DFT results

C10H10Cd2N4O10 in P21/c
functional: r²SCAN+rVV10
K$_{0}$: 30 GPa

monoclinic GaTeSe$_{2}$ in Pm
functional: r²SCAN+rVV10
11 component of the elastic stiffness tensor in Voigt notation: 35.4 GPa
12 component of the elastic stiffness tensor in Voigt notation: 15.1 GPa
13 component of the elastic stiffness tensor in Voigt notation: 8.4 GPa
22 component of the elastic stiffness tensor in Voigt notation: 73.0 GPa
23 component of the elastic stiffness tensor in Voigt notation: 12.9 GPa
33 component of the elastic stiffness tensor in Voigt notation: 43.5 GPa

tetragonal Ca$_{2}$LaZn in P4mm
functional: r2SCAN meta-GGA
nearest-neighbour Ca–Zn distance: 3.17 angstrom
nearest-neighbour La–Zn distance: 3.20 angstrom
distance between nearest calcium atoms: 3.72 angstrom

rhombohedral CsNa$_{2}$GaF$_{6}$ in R3
functional: r2SCAN meta-GGA
Cs 5p orbital occupancy per atom: 5.9
barycentre of the filled part of the Cs 5p band referenced to the valence band edge E$_{v}$: -4.39 eV
Ga 4s orbital occupancy per atom: 0.4
barycentre of the filled part of the Ga 4s band referenced to the valence band edge E$_{v}$: -4.33 eV
Ga 4p orbital occupancy per atom: 0.6
barycentre of the filled part of the Ga 4p band referenced to the valence band edge E$_{v}$: -2.46 eV